At the r²SCAN level, CdBeSeTe [P3m1, trigonal] shows a formation energy of -0.56 eV/atom. At the PET-OMat-S (machine-learned potential) level, the Ca-Pd-Ga-Sn compound CaPdGa<sub>2</sub>Sn [I4mm, tetragonal] shows a formation energy of -0.55 eV/atom. At the PET-OMat-S (machine-learned potential) level, YInSc<sub>2</sub>B<sub>2</sub>N<sub>6</sub> [Cm, monoclinic] shows a formation energy of -0.91 eV/atom. According to WC, K2SrSnS4 [I-42m] has a formation energy of -1.23 eV/atom. At the optB88-vdW level, C3Si2 [I41/amd] shows a formation energy of 0.65 eV/atom. According to MACE-MPA-0 (machine-learned potential), the In-Pd-Cu-Sn compound InPdCu<sub>2</sub>Sn<sub>8</sub> [I4/mmm, tetragonal] has a formation energy of -0.04 eV/atom. According to vdW-DF-cx, the La-Ir-Al compound LaIrAl [P-62m, hexagonal] (remark: doubtful: it includes the strain energy of another functional's geometry) has a formation energy of -0.77 eV/atom. At the MACE-MPA-0 (machine-learned potential) level, RbS<sub>3</sub>Br [R3m, rhombohedral] shows a formation energy of -0.31 eV/atom. According to PBEsol+D3(BJ), the cesium strontium bismuth arsenide Cs<sub>2</sub>Sr<sub>2</sub>BiAs [P4mm, tetragonal] has a formation energy of -0.79 eV/atom. According to PET-MAD-S 1.6 (machine-learned potential), ZnGaSbTe [R3m, rhombohedral] has a formation energy of -0.39 eV/atom. At the HSE level, the Ti-Ta-Cu compound TiTaCu<sub>2</sub> [P2/m, monoclinic] shows a formation energy of 0.26 eV/atom. According to rSCAN, Cu2CdPbSTe3 [Cm] (remark: doubtful: it includes the strain energy of another functional's geometry) has a formation energy of -0.27 eV/atom. According to SCAN, ordered V<sub>2</sub>BSn<sub>0.5</sub>Ge<sub>0.5</sub> [P-6m2, hexagonal] has a formation energy of -0.35 eV/atom. At the PET-MAD-S 1.6 (machine-learned potential) level, SrCaNBr [P6<sub>3</sub>mc, hexagonal] shows a formation energy of -1.63 eV/atom. At the AM05 level, ordered Mg<sub>0.4</sub>Cd<sub>0.4</sub>Hg<sub>0.2</sub>Te [R3m, rhombohedral] shows a formation energy of -0.50 eV/atom. At the HSE level, Mg2Cd3SeTe4 [R3m] shows a formation energy of -0.81 eV/atom. According to AM05, the Sr-Pd-Al compound SrPd<sub>2</sub>Al [P6<sub>3</sub>/mmc, hexagonal] has a formation energy of -0.68 eV/atom. At the r2SCAN+SOC level, ordered In<sub>0.25</sub>Ga<sub>0.75</sub>P<sub>0.25</sub>As<sub>0.75</sub> [Amm2, orthorhombic] (remark: doubtful: it includes the strain energy of another functional's geometry) shows a formation energy of -0.41 eV/atom. According to PET-OMAD-S (machine-learned potential), Y2Se3 [C2/m] has a formation energy of -1.91 eV/atom. According to r²SCAN, Zn2Ge2P3Sb [C2] has a formation energy of -0.19 eV/atom. According to r²SCAN, Ti2WGe2Si4 [C222] has a formation energy of -0.36 eV/atom. At the HSE level, Ba2LuVO6 [Fm-3m] shows a formation energy of -3.05 eV/atom. At the TM level, NiAl4Sn [P4/mmm] shows a formation energy of -0.11 eV/atom. At the optPBE-vdW level, the Ta-Rh-Pt-Pd compound TaRhPtPd [I-4m2, tetragonal] shows a formation energy of -0.58 eV/atom.